Relaxed structures from a DFT study of the reaction O-SnBr3* + H2O → O-SnBr2(OH)* + HBr (co-reactant's ligand exchange; following O-H* + SnBr4 → O-SnBr3* + HBr; the grafted Sn is bonded to one O and two OH of the surface) on hydroxylated β-Ga2O3(010), with 5.8 terminal OH and 5.8 bridging OH per nm²

They can include metastable forms and reference structures, such as a clean host or a free molecule. Learned potentials proposed many of the starting structures, and made any amorphous part.

A slab (Br2Ga48H32O89Sn), relaxed in r2SCAN+rVV10 with the first 64 atoms held:
172
Lattice="11.595 0 0 -2.9132 11.8541 0 0 0 30" pbc="T T F"
H 0.086 2.013 6
H 5.876 2.017 6.003
H 3.481 5.823 6.08
H 9.279 5.826 6.08
H 0.776 6.104 6.14
H 6.575 6.106 6.142
H 3.143 9.469 6.338
H 8.938 9.467 6.337
O 2.661 6.245 6.366
O 8.458 6.245 6.366
O -0.102 5.953 6.536
O 5.697 5.956 6.538
O 8.56 10.249 6.75
O 2.764 10.25 6.752
O -0.211 1.915 6.909
O 5.583 1.913 6.912
H -0.789 7.461 7.334
H 5.008 7.463 7.335
H 4.661 0.448 7.402
H 10.461 0.448 7.402
H -1.98 11.414 7.382
H 3.818 11.414 7.382
H 4.384 3.201 7.571
H 10.173 3.206 7.567
Ga 0.117 4.928 8.009
Ga 5.914 4.929 8.009
Ga 2.827 6.977 7.999
Ga 8.624 6.977 8
O 1.466 0.061 8.066
O 7.262 0.062 8.067
O -1.32 7.886 8.054
O 4.476 7.888 8.054
O 1.3 11.826 8.138
O 7.098 11.827 8.137
O 1.547 3.789 8.156
O 7.344 3.789 8.156
O 4.306 3.982 8.152
O 10.102 3.982 8.155
O 1.374 8.075 8.206
O 7.172 8.075 8.206
Ga 1.709 9.922 8.244
Ga 7.506 9.922 8.244
Ga 1.116 1.959 8.26
Ga 6.912 1.959 8.261
Ga 2.921 4.041 9.534
Ga 8.717 4.042 9.535
Ga 4.236 1.048 9.644
Ga 10.034 1.049 9.644
O 2.686 2.036 9.598
O 8.483 2.036 9.598
O 0.06 5.902 9.586
O 5.857 5.903 9.587
O 2.857 5.961 9.554
O 8.654 5.961 9.554
Ga -0.03 7.827 9.558
Ga 5.768 7.827 9.558
O 0.17 9.834 9.603
O 5.967 9.835 9.604
Ga -1.381 10.825 9.586
Ga 4.416 10.825 9.586
O 2.834 9.941 9.747
O 8.632 9.941 9.747
O 0.026 1.931 9.768
O 5.823 1.93 9.769
O 4.151 3.98 11.046
O -1.29 7.88 11.04
O 4.505 7.884 11.043
O 1.537 3.85 11.13
O 7.341 3.849 11.137
O 9.939 3.98 11.066
Ga -0.045 4.842 11.075
Ga 5.767 4.838 11.073
Ga 2.897 7.009 11.061
Ga 8.699 6.999 11.072
O 1.328 8.014 11.138
O 7.13 8.012 11.133
O 10.075 0.047 11.186
O 4.274 0.051 11.19
Ga 1.324 1.871 11.222
Ga 7.131 1.873 11.216
Ga 1.546 9.996 11.21
Ga 7.351 9.993 11.211
O -1.401 11.819 11.155
O 4.396 11.813 11.155
Ga 2.971 4.047 12.545
Ga 8.783 4.044 12.608
O 0.033 5.89 12.586
O 5.835 5.898 12.58
O 2.81 5.966 12.578
O 8.614 5.969 12.594
Ga -0.123 7.817 12.565
Ga 5.685 7.813 12.554
O 0.098 9.814 12.641
O 5.893 9.793 12.649
Ga 4.352 1.073 12.729
Ga 10.15 1.058 12.734
O 0.165 1.927 12.747
O 5.973 1.917 12.74
O 8.572 2.046 12.652
O 2.772 2.066 12.664
O 2.708 9.936 12.741
O 8.514 9.946 12.738
Ga -1.472 10.821 12.713
Ga 4.324 10.803 12.704
O 4.265 4.029 14.001
O 4.396 7.84 14.042
O -1.395 7.884 14.019
O 10.011 4.006 14.091
Ga 0.008 4.864 14.105
Ga 5.877 4.871 14.099
Ga 2.794 6.984 14.1
Ga 8.629 6.976 14.128
O 1.247 7.961 14.144
O 7.067 7.966 14.13
Ga 7.239 1.868 14.231
O 1.602 3.905 14.166
O 7.425 3.902 14.159
Ga 1.444 9.981 14.221
Ga 7.259 9.961 14.231
O 10.073 0.017 14.251
O 4.286 0.058 14.266
Ga 1.399 1.898 14.27
O -1.425 11.837 14.266
O 4.371 11.792 14.263
Ga 3.141 4.017 15.466
Ga 5.58 7.824 15.482
Ga -0.262 7.86 15.524
O 5.83 2.033 15.593
O 8.579 2.112 15.609
O 2.808 5.903 15.627
O 5.913 5.947 15.597
O 0.112 5.951 15.596
O 0.069 9.72 15.578
O 5.84 9.655 15.625
O 0.032 1.963 15.666
O 2.802 2.191 15.655
Ga 8.847 4.005 15.667
O 8.694 5.958 15.667
O 2.758 9.838 15.721
O 8.558 9.885 15.726
Ga 10.018 1.016 15.819
Ga 4.247 1.061 15.825
Ga -1.392 10.803 15.811
Ga 4.394 10.778 15.816
H -0.092 2.771 16.206
H -0.369 5.479 16.316
H 6.199 2.512 16.352
H 3.281 6.352 16.359
H 9.207 6.451 16.365
H 2.221 10.19 16.461
H 8.024 10.254 16.468
O 10.331 4.024 16.867
O 4.274 4.205 17.041
O 7.275 4.045 17.145
O 4.566 7.282 17.139
O -1.209 7.535 17.064
O 4.478 0.08 17.319
O 7.314 11.825 17.277
O -1.209 11.547 17.436
O 4.497 11.548 17.437
H -1.579 8.3 17.513
Sn 5.875 5.527 17.572
H 0.885 0.11 17.731
H 6.449 11.678 17.695
H 0.686 11.759 17.704
H 3.618 11.819 17.739
H 4.003 3.714 17.828
H 10.128 4.152 17.798
H 4.495 7.935 17.847
H 7.517 3.526 17.923
Br 7.427 7.372 18.377
Br 5.282 4.761 19.907

A slab (Br2Ga48H32O89Sn), relaxed in r2SCAN+rVV10 with the first 64 atoms held:
172
Lattice="11.595 0 0 -2.9132 11.8541 0 0 0 30" pbc="T T F"
H 0.086 2.013 6
H 5.876 2.017 6.003
H 3.481 5.823 6.08
H 9.279 5.826 6.08
H 0.776 6.104 6.14
H 6.575 6.106 6.142
H 3.143 9.469 6.338
H 8.938 9.467 6.337
O 2.661 6.245 6.365
O 8.458 6.245 6.366
O -0.102 5.953 6.536
O 5.697 5.956 6.537
O 2.764 10.25 6.752
O 8.56 10.249 6.75
O -0.211 1.915 6.909
O 5.583 1.913 6.912
H -0.789 7.461 7.335
H 5.008 7.463 7.335
H 4.661 0.448 7.402
H 10.461 0.448 7.402
H -1.98 11.414 7.382
H 3.818 11.414 7.382
H 4.384 3.201 7.571
H 10.173 3.206 7.567
Ga 0.117 4.928 8.009
Ga 5.914 4.929 8.009
Ga 2.827 6.977 7.999
Ga 8.624 6.977 8
O 1.466 0.061 8.066
O 7.263 0.061 8.067
O -1.32 7.886 8.054
O 4.477 7.888 8.054
O 1.3 11.826 8.139
O 7.098 11.827 8.137
O 1.547 3.789 8.156
O 7.344 3.789 8.156
O 4.306 3.982 8.152
O 10.102 3.982 8.155
O 1.374 8.075 8.207
O 7.172 8.075 8.207
Ga 1.709 9.922 8.244
Ga 7.506 9.922 8.243
Ga 1.116 1.959 8.26
Ga 6.912 1.959 8.261
Ga 2.921 4.041 9.534
Ga 8.717 4.042 9.535
Ga 4.236 1.048 9.645
Ga 10.034 1.049 9.644
O 2.686 2.036 9.598
O 8.483 2.036 9.598
O 0.06 5.902 9.586
O 5.857 5.903 9.587
O 2.857 5.961 9.554
O 8.654 5.961 9.555
Ga -0.029 7.827 9.558
Ga 5.768 7.827 9.558
O 0.17 9.835 9.603
O 5.967 9.835 9.604
Ga -1.381 10.825 9.586
Ga 4.416 10.825 9.586
O 2.834 9.941 9.747
O 8.632 9.941 9.747
O 0.026 1.931 9.768
O 5.823 1.93 9.769
O -1.29 7.881 11.04
O 4.508 7.875 11.043
O 1.54 3.85 11.129
O 7.337 3.854 11.136
O 4.153 3.987 11.053
O 9.94 3.981 11.061
Ga -0.042 4.836 11.068
Ga 5.765 4.853 11.093
Ga 2.897 7.007 11.062
Ga 8.699 7.003 11.071
O 1.329 8.015 11.138
O 7.128 8.008 11.134
O 4.274 0.049 11.188
O 10.069 0.047 11.185
Ga 1.327 1.872 11.22
Ga 7.124 1.875 11.217
Ga 1.547 9.994 11.21
Ga 7.346 9.991 11.21
O -1.399 11.817 11.155
O 4.392 11.816 11.155
Ga 2.979 4.051 12.556
Ga 8.768 4.052 12.587
O 0.043 5.897 12.573
O 5.841 5.892 12.617
O 2.811 5.968 12.577
O 8.612 5.969 12.59
Ga -0.123 7.818 12.564
Ga 5.685 7.807 12.558
O 0.092 9.805 12.646
O 5.892 9.79 12.639
Ga 4.35 1.072 12.726
Ga 10.143 1.066 12.727
O 0.163 1.924 12.736
O 5.963 1.935 12.74
O 2.777 2.07 12.658
O 8.566 2.061 12.65
O 2.706 9.934 12.741
O 8.514 9.932 12.735
Ga -1.477 10.816 12.71
Ga 4.323 10.801 12.702
O 10.035 4.023 14.049
O 4.262 4.058 14.033
O -1.404 7.841 14.02
O 4.39 7.85 14.027
Ga 0.033 4.87 14.08
Ga 2.806 6.986 14.106
Ga 8.605 6.955 14.138
O 7.055 7.954 14.146
O 10.076 0.02 14.237
Ga 7.223 1.886 14.231
O 1.59 3.88 14.155
O 7.423 3.919 14.185
Ga 5.873 4.904 14.178
O 1.239 7.953 14.164
Ga 1.44 9.978 14.224
Ga 7.256 9.963 14.223
O 4.368 11.814 14.246
O 4.272 0.051 14.255
Ga 1.395 1.888 14.26
O -1.433 11.83 14.259
Ga 3.14 4.002 15.49
Ga -0.303 7.885 15.529
Ga 5.543 7.865 15.491
O 5.824 2.024 15.609
O 8.6 2.122 15.584
O 2.797 2.173 15.635
Ga 8.933 3.988 15.608
O 0.153 5.939 15.63
O 2.72 5.89 15.622
O 0.047 9.724 15.579
O 5.842 9.701 15.577
O 0.028 1.949 15.654
O 8.659 5.913 15.676
O 5.815 5.971 15.688
O 2.748 9.87 15.708
O 8.557 9.879 15.722
Ga 4.238 1.046 15.821
Ga 10.019 0.996 15.815
Ga -1.407 10.819 15.819
Ga 4.385 10.799 15.8
H 1.778 5.958 15.911
H -0.085 2.757 16.197
H -0.368 5.432 16.32
H 6.226 2.324 16.444
H 9.159 6.416 16.382
H 2.221 10.215 16.46
H 8.017 10.231 16.468
O 10.411 4.06 16.818
O -1.281 7.496 17.033
O 4.146 4.213 17.105
O 4.534 7.571 17.118
O 4.471 0.053 17.306
O 7.321 11.821 17.279
O -1.221 11.571 17.436
O 4.521 11.555 17.422
H -1.693 8.234 17.492
H 0.864 0.109 17.742
H 10.145 4.099 17.742
Sn 5.513 5.747 17.703
H 0.686 11.749 17.709
H 6.457 11.679 17.701
H 4.649 8.254 17.791
H 3.66 11.838 17.758
H 3.821 3.777 17.902
Br 7.268 3.794 17.94
Br 7.304 7.432 18.528
O 4.556 5.501 19.406
H 5.052 5.886 20.137
